Simulation summary

We ran transition-state theory on PBE0-D3(BJ) on the gas-phase reaction AlMe2(StBu) → AlMe2(SH) + Me2C=CH2 (remark: not checked against measurements) and found that its log10 of the first-order rate coefficient at the high-pressure limit, in s⁻¹, at 400 °C is -2.4.
When the gas-phase reaction ZrCl3(OiPr) → ZrHCl3 + Me2CO is calculated with transition-state theory on ωB97M-V//PBE0-D3(BJ) (remark: not checked against measurements; the saddle lies below the separated products; a structure keeps a stray imaginary mode), the log10 of the first-order rate coefficient at the high-pressure limit, in s⁻¹, at 400 °C is -1.1.
We ran transition-state theory on r2SCAN-D4//PBE0-D3(BJ) on the gas-phase reaction ZnMe(OEt) → ZnHMe + MeCHO (remark: not checked against measurements) and found that its log10 of the first-order rate coefficient at the high-pressure limit, in s⁻¹, at 200 °C is -1.1 and its log10 of the first-order rate coefficient at the high-pressure limit, in s⁻¹, at 300 °C is 1.5.
When the gas-phase reaction In(NMe2)3 → InH(NMe2)2 + MeN=CH2 is calculated with transition-state theory on ωB97M(2)//PBE0-D3(BJ) (remark: not checked against measurements), the log10 of the first-order rate coefficient at the high-pressure limit, in s⁻¹, at 300 °C is -1.7 and the log10 of the first-order rate coefficient at the high-pressure limit, in s⁻¹, at 400 °C is 0.7.